* Si-I, substitutional Sb impurity neighboring a substitutional C impurity (Sb_Si–C_Si): HSE06 binding energy E_b ((C_Si–Sb_Si)^{+} from C_Si^{0} + Sb_Si^{+}, > 0 is attractive) -0.11 eV, binding energy E_b ((C_Si–Sb_Si)^{0} from C_Si^{0} + Sb_Si^{+} + e⁻, > 0 is attractive) 0.02 eV, binding energy E_b ((C_Si–Sb_Si)^{-} from C_Si^{0} + Sb_Si^{+} + 2 e⁻, > 0 is attractive) 0.05 eV
* zinc-blende GaSb (F-43m, no. 216), Te incorporated on the Sb sublattice neighboring Si incorporated on the Sb sublattice (Te_Sb–Si_Sb): r2SCAN binding energy E_b ((Si_Sb–Te_Sb)^{0} from Si_Sb^{-} + Te_Sb^{+}, > 0 is attractive) 0.22 eV
* rutile SnO2, Sb incorporated on the Sn sublattice neighboring N incorporated on the O sublattice (Sb_Sn–N_O): PBE0 (remark: N_O–Sb_Sn(+6) may not be converged; the host may rearrange around N_O–Sb_Sn(+6); N_O(+5) can rearrange into a lower defect; N_O(+5) may not be converged; the host may rearrange around N_O(+5)) binding energy E_b ((N_O–Sb_Sn)^{6+} from N_O^{5+} + Sb_Sn^{+}, > 0 is attractive) -0.68 eV
* β-Ga2O3 (C2/m, no. 12), S incorporated on the O sublattice neighboring In incorporated on the Ga sublattice (S_O–In_Ga): HSE06 (remark: In_Ga–S_O(+4) may not be converged; S_O(+4) may not be converged; the host may rearrange around S_O(+4)) binding energy E_b (Fermi level at the host's own trapped hole's level, > 0 is attractive) -0.17 eV
* wurtzite AlN, O incorporated on the N sublattice neighboring Hf incorporated on the Al sublattice (O_N–Hf_Al): r2SCAN binding energy E_b ((Hf_Al–O_N)^{2+} from Hf_Al^{+} + O_N^{+}, > 0 is attractive) -0.62 eV, binding energy E_b ((Hf_Al–O_N)^{+} from Hf_Al^{0} + O_N^{+}, > 0 is attractive) 0.32 eV, binding energy E_b ((Hf_Al–O_N)^{0} from Hf_Al^{0} + O_N^{0}, > 0 is attractive) 1.26 eV, binding energy E_b ((Hf_Al–O_N)^{-} from Hf_Al^{0} + O_N^{-}, > 0 is attractive) 1.52 eV, binding energy E_b ((Hf_Al–O_N)^{2-} from Hf_Al^{-} + O_N^{-}, > 0 is attractive) 1.67 eV
* monoclinic indium gallium zinc oxide InGaZnO4 (P2/m, no. 10), F at an interstitial site neighboring F at an interstitial site (F_i–F_i), atomically ordered alloy: PBE0 (remark: F_i can rearrange into a lower defect) binding energy E_b ((F_i–F_i)^{0} from F_i^{0} + F_i^{0}, > 0 is attractive) 2.57 eV, binding energy E_b ((F_i–F_i)^{2-} from F_i^{-} + F_i^{-}, > 0 is attractive) 0.48 eV
* zircon-type ZrSiO4, vacant O site neighboring Y incorporated on the Zr sublattice (Va_O–Y_Zr): PBE0 binding energy E_b ((Y_Zr–Va_O)^{+} from Y_Zr^{-} + Va_O^{2+}, > 0 is attractive) 0.86 eV, binding energy E_b ((Y_Zr–Va_O)^{-} from Y_Zr^{-} + Va_O^{0}, > 0 is attractive) 0.26 eV
* cubic BAs (F-43m), Si on As's site next to Si on As's site: HSE06 binding energy E_b (E_F at the VBM, > 0 is attractive) -0.08 eV, binding energy E_b (E_F at midgap, > 0 is attractive) -0.45 eV, binding energy E_b (E_F at the CBM, > 0 is attractive) -0.45 eV, binding energy E_b (neutral pair from neutral constituents, > 0 is attractive) -0.08 eV